DFT results

1. trigonal tricalcium diphosphide (Ca<sub>3</sub>P<sub>2</sub>) in P-3m1, No. 164: r²SCAN net magnetic moment μ 0.00 Bohr magnetons per atom